Computed values

When a C atom (in C3H10NOSi; bonded to 3 H and N; one of 2 alike) of the adsorbed product of the step O-SiMe2(NMe2)* + H2O → O-SiMe(NMe2)(OH)* + CH4 (earlier: SiMe2(NMe2)2 binds at O-H and loses NMe2 as HNMe2) on α-cristobalite SiO2(101) surface with 4.9 single silanol groups per nm² (areal coverage of 0.61 per square nanometer) is calculated with r2SCAN ΔSCF on r2SCAN+rVV10 geometries (remark: not checked against measurements; the product may have lower forms), the C 1s CLS (ref.: C bonded to 3 H and 1 N in BDMADMS gas) is 0.05 eV, the initial-state term of the carbon 1s core-level shift (CLS), taking carbon bonded to 3 H and N in an isolated (CH₃)₂Si[N(CH₃)₂]₂ molecule as zero is 0.62 eV and the relaxation part of the C 1s BE shift with respect to C bonded to 3 H and one N in gas-phase BDMADMS is -0.57 eV. We ran r2SCAN ΔSCF on r2SCAN+rVV10 geometries on a C atom (bonded to 3 H and N; one of 2 alike) of intact adsorbed HNMe2 on amorphous HfO2 with 6.7 OH per nm² (coverage 0.84 per nm²) (remark: not checked against measurements; one small patch, and a learned potential made the glass) and found that its core-level C 1s binding-energy shift (relative to C bonded to 3 H and N in gaseous HNMe2) is -0.63 eV, its initial-state part of the C 1s shift (relative to C bonded to 3 H and N in gaseous HNMe2) is 0.65 eV and its final-state (screening) part of the C 1s shift (relative to C bonded to 3 H and N in gaseous HNMe2) is -1.28 eV. When a C atom (in C8H10O2Ru; bonded to 2 H, C and Ru; one of 2 alike) of the adsorbed product of the step Ru(dmbd)(CO)3 → Ru(dmbd)(CO)2* + CO* (dmbd = 2,3-dimethylbutadiene) on clean (0001) surface of cobalt (areal coverage of 1.19 per square nanometer) is calculated with RPBE ΔSCF on r2SCAN+rVV10 geometries (remark: not checked against measurements; the product may have lower forms), the core-level C 1s binding-energy shift (relative to C bonded to 2 H, C and Ru in gaseous Ru(dmbd)(CO)3, after adding the adsorbate-free surface's work function) is -1.50 eV. We ran PBEsol ΔSCF on r2SCAN+rVV10 geometries on a C atom (in C3H9Si; bonded to 3 H and Si; one of 3 alike) of reacted SiMe3Cl (split into C3H9Si (on O) and Cl (on Ru)) on O(2×2)/Ru(0001) surface with hcp-site O at 1/4 ML coverage (areal coverage of 0.99 per square nanometer) (remark: not checked against measurements; other products may be lower) and found that its C 1s core-level shift relative to C bonded to 3 H and Si in gas-phase SiMe3Cl (adsorbate-free surface's work function added) is -1.05 eV.